Computed values

With dielectric-dependent r2SCAN hybrid on r2SCAN geometries, we obtain for interstitial F at the perfect screw dislocation in silicon [No. 227] (Burgers vector 1/2⟨110⟩, line along ⟨110⟩, core structure: glide set, reconstructed with a double period, one defect per 15.4 Å of line) (remark: the same calculation in r2SCAN missed its lab check) a binding energy to the dislocation (positive if they attract, charge +1) of 1.29 eV.

With HSE06 on r2SCAN geometries, we obtain for interstitial C at the threading edge (a-type) dislocation in AlN [P63mc] (Burgers vector 1/3⟨11-20⟩, line along [0001], glide plane (1-100), core structure: 4 ring, one defect per 10.0 Å of line) (remark: the same calculation in r2SCAN missed its lab check in Si; the clean core has a lower form, which was corrected for; the core shifts or is rebuilt, so it depends on the defects' spacing) a binding energy to the dislocation (positive if they attract, Fermi level 0.5 eV above the valence band) of 5.35 eV and a binding energy to the dislocation (positive if they attract, Fermi level 3.72 eV above the valence band) of 5.89 eV.

Calculations on phosphorus on the boron sublattice at the As-core 30° Shockley partial dislocation in boron arsenide [No. 216] (Burgers vector 1/6⟨112⟩, line along ⟨110⟩, glide plane (111), core structure: glide set, with its core atoms paired along the line, one defect per 13.5 Å of line) with dielectric-dependent r2SCAN hybrid on r2SCAN geometries (remark: the same calculation in r2SCAN missed its lab check in Si) yield a binding energy to the dislocation (positive if they attract, Fermi level at mid-gap, charge 0 at the core and +2 in the bulk) of 1.47 eV.

Calculations on N interstitial at the C-core 30° basal Shockley partial dislocation in silicon carbide [No. 186] (4H polytype, Burgers vector 1/3⟨1-100⟩, line along ⟨11-20⟩, glide plane (0001), core structure: glide set, with its core atoms paired along the line, one defect per 12.3 Å of line) with HSE06 on r2SCAN geometries (remark: the same calculation in r2SCAN missed its lab check in Si; the core shifts or is rebuilt, so it depends on the defects' spacing) yield a binding energy to the dislocation (positive if they attract, Fermi level 0.46 eV above the valence band) of 3.50 eV and a binding energy to the dislocation (positive if they attract, Fermi level 2.39 eV above the valence band) of 3.27 eV.

Calculations on P-site N in the core of the 90° P-core Shockley partial in indium phosphide [No. 216] (Burgers vector 1/6⟨112⟩, line along ⟨110⟩, glide plane (111), core structure: glide set, with the double-period reconstruction, one defect per 16.7 Å of line) with r2SCAN meta-GGA (remark: this method missed its lab check in Si) yield a binding energy to the dislocation (positive if they attract, Fermi level 0.49 eV above the valence band) of 0.68 eV and a binding energy to the dislocation (positive if they attract, Fermi level 1.03 eV above the valence band) of 0.75 eV.

With r2SCAN meta-GGA, we obtain for Na on Zn's site at the perfect basal screw dislocation in ZnO [P63mc] (Burgers vector 1/3⟨11-20⟩, line along ⟨11-20⟩, core structure: shuffle set, in the middle of a six-membered ring, one defect per 12.9 Å of line) (remark: this method missed its lab check in Si) a binding energy to the dislocation (positive if they attract, charge -1) of 0.59 eV.

With r2SCAN meta-GGA, we obtain for As-site Si in the core of the 90° As-core Shockley partial in aluminum arsenide [No. 216] (Burgers vector 1/6⟨112⟩, line along ⟨110⟩, glide plane (111), core structure: glide set, with the double-period reconstruction, one defect per 16.1 Å of line) (remark: this method missed its lab check in Si; includes the potential of a charged line, which depends on the cell) a binding energy to the dislocation (positive if they attract, Fermi level 0.78 eV above the valence band) of 1.27 eV and a binding energy to the dislocation (positive if they attract, Fermi level 1.18 eV above the valence band) of 1.27 eV.

With RPBE on PBEsol geometries, we obtain for substitutional Mg (Au site) at the 1/2⟨110⟩ dislocation of 60° character in gold [No. 225] (slip vector 1/2⟨110⟩ on (111), line sense along ⟨110⟩, one defect per 8.7 Å of dislocation length) (remark: the same calculation in r2SCAN missed its lab check in other metals) a binding energy to the dislocation (positive if they attract) of 0.01 eV.

With r2SCAN meta-GGA, we obtain for P-site O in the core of the 30° P-core Shockley partial in gallium phosphide [No. 216] (Burgers vector 1/6⟨112⟩, line along ⟨110⟩, glide plane (111), core structure: glide set, with its core atoms paired along the line, one defect per 15.4 Å of line) (remark: this method missed its lab check in Si; includes the potential of a charged line, which depends on the cell) a binding energy to the dislocation (positive if they attract, Fermi level at mid-gap, charge -1 at the core and +1 in the bulk) of 2.17 eV, a binding energy to the dislocation (positive if they attract, charge +1) of 0.52 eV and a binding energy to the dislocation (positive if they attract, charge -1) of 2.57 eV.

With dielectric-dependent r2SCAN hybrid on r2SCAN geometries, we obtain for Cu substituting for Ga at an a-type threading edge dislocation (TED) in gallium nitride [No. 186] (Burgers vector 1/3⟨11-20⟩, line along [0001], glide plane (1-100), core structure: 8 ring, one defect per 10.4 Å of line) (remark: the same calculation in r2SCAN missed its lab check in Si; the clean core has a lower form, which was corrected for) a binding energy to the dislocation (positive if they attract, charge -1) of 1.45 eV.

Calculations on interstitial hydrogen atom at the 71° 1/2⟨111⟩ dislocation (mixed character) in tantalum [No. 229] (slip vector 1/2⟨111⟩ on (110), line sense along ⟨111⟩, one defect per 8.5 Å of dislocation length) with r2SCAN on PBEsol geometries (remark: this method missed its lab check) yield a binding energy to the dislocation (positive if they attract) of 0.17 eV.

With DFT (PBEsol), we obtain for W-site Re impurity at the mixed dislocation (b = 1/2⟨111⟩, character angle 71°) in tungsten [No. 229] (slip vector 1/2⟨111⟩ on (110), line sense along ⟨111⟩, one defect per 8.2 Å of dislocation length) (remark: the same calculation in r2SCAN missed its lab check) a binding energy to the dislocation (positive if they attract) of 0.49 eV.

Calculations on copper on the aluminum sublattice at the P-core 30° Shockley partial dislocation in aluminum phosphide [No. 216] (Burgers vector 1/6⟨112⟩, line along ⟨110⟩, glide plane (111), core structure: glide set, with its core atoms paired along the line, one defect per 15.5 Å of line) with HSE06 on r2SCAN geometries (remark: the same calculation in r2SCAN missed its lab check in Si; includes the potential of a charged line, which depends on the cell) yield a binding energy to the dislocation (positive if they attract, Fermi level 1.08 eV above the valence band) of 1.01 eV and a binding energy to the dislocation (positive if they attract, Fermi level 1.72 eV above the valence band) of 0.81 eV.

With r2SCAN meta-GGA, we obtain for Ge substituting for Ga at the Ga-core Lomer edge dislocation in gallium arsenide [No. 216] (Burgers vector 1/2⟨110⟩, line along ⟨110⟩, glide plane (001), core structure: 5/7 ring, one defect per 16.0 Å of line) (remark: this method missed its lab check in Si; includes the potential of a charged line, which depends on the cell; the crystal between the cell's cores is strongly sheared) a binding energy to the dislocation (positive if they attract, Fermi level 0.24 eV above the valence band) of 1.01 eV and a binding energy to the dislocation (positive if they attract, Fermi level 0.37 eV above the valence band) of 1.01 eV.

Calculations on Cd-site Na in the core of the 30° Cd-core Shockley partial in cadmium telluride [No. 216] (Burgers vector 1/6⟨112⟩, line along ⟨110⟩, glide plane (111), core structure: glide set, unreconstructed, one defect per 18.5 Å of line) with r2SCAN meta-GGA (remark: this method missed its lab check in Si; includes the potential of a charged line, which depends on the cell) yield a binding energy to the dislocation (positive if they attract, Fermi level 0.36 eV above the valence band) of 0.69 eV and a binding energy to the dislocation (positive if they attract, Fermi level 1.12 eV above the valence band) of 0.69 eV.

Calculations on Mg solute substituting for Nb at the screw dislocation with Burgers vector 1/2⟨111⟩ in niobium [No. 229] (Burgers vector b = 1/2⟨111⟩, ξ = ⟨111⟩, linear defect density of 1 per 8.5 Å) with DFT (PBEsol) (remark: the same calculation in r2SCAN missed its lab check in other metals) yield a binding energy to the dislocation (positive if they attract) of 0.04 eV.